CsCl-type VTc, (110) surface plane, 4.2 Å film | DFT (r2SCAN) | mean distance to the nearest neighbour: 2.437 Å | distance between the film's outermost nuclei: 1.942 Å | shortest distance between two atoms: 2.437 Å
KRb3AuBr2Cl in Pm, no. 6 | rVV10 (remark: doubtful: it includes the strain energy of another functional's geometry) | formation energy: -1.6 eV per atom
La6CN2 in P-1, no. 2, (100) surface plane, 10.7 Å film | DFT (r2SCAN) | work function: 2.4 eV
Zr5NbC6 in C2/m, (010) surface, 14.7 Å film | optPBE-vdW (remark: doubtful: it includes the strain energy of another functional's geometry) | surface energy: 3.3 J/m²
Sr2CuO2Br in R-3m, no. 166, (11-20) surface plane, 8.0 Å film | DFT (r2SCAN) | surface energy: 0.7 J/m²
La4Sn2O in I4/mmm, no. 139, (100) surface plane, 9.6 Å film | DFT (r2SCAN) | surface energy: 0.9 J/m²
AgCu2 in C2/m, no. 12 | DFT (r2SCAN) | density of states within about 0.4 eV of the Fermi level: 0.293 states/eV per atom
RaCrS2 in P4/nmm, no. 129, point defect Se_S (6-fold site), 1 in 16 | hybrid DFT (HSE06) | net spin moment of the cell: 32 μB | largest spin moment on one atom: 3.489 μB
Co2In3 in P-3m1, no. 164 | DFT (PBEsol) | volume: 17 Å³ per atom
fergusonite yttrium orthoniobate in C2/c, no. 15, point defect Ca_Nb, 1 in 8 | r²SCAN+D3(BJ) | net spin moment of the cell: 3 μB | largest spin moment on one atom: 0.737 μB
Ga4NP2As in Cm, no. 8, (010) surface plane, 5.6 Å film | DFT (LDA) (remark: doubtful: it includes the strain energy of another functional's geometry) | surface energy: 0.9 J/m²
MgCdSSe in Cm, no. 8, (010) surface plane, 6.3 Å film | r²SCAN+D4 | ionization energy: 6.2 eV